1. otherwise hydrogen-terminated Si(001) 2x1 surface with rebonded SB-type steps, reaction Si2H6(g) → Si2H5* + H* (dissociative adsorption) at two neighbouring rebonded atoms at a step's foot (bare Si and bare Si), 4.73 nm² surface cell: r2SCAN+rVV10 (remark: not checked against measurements) pre-reaction adsorption energy, negative when bound -0.40 eV, energy of reaction, from isolated reactants to product -2.60 eV
2. α-cristobalite SiO2(101) with 4.9 single silanols per nm², reaction O-SiMe2(NMe2)* + N2H4 → O-SiMe2(NHNH2)* + HNMe2 (co-reactant's ligand exchange; following O-H* + SiMe2(NMe2)2 → O-SiMe2(NMe2)* + HNMe2; the grafted Si is bonded to one O of the surface), 1.63 nm² cell: ωB97M-V//r2SCAN+rVV10 (remark: not checked against measurements) pre-reaction adsorption energy, negative when bound -0.79 eV, reaction energy ΔE, separated reactants → separated products 0.25 eV, reaction energy at the most stable site found, from separated reactants to separated products -0.10 eV, pre-desorption reaction energy, from separated reactants to adsorbed products -0.15 eV, desorption energy of the gaseous product 0.40 eV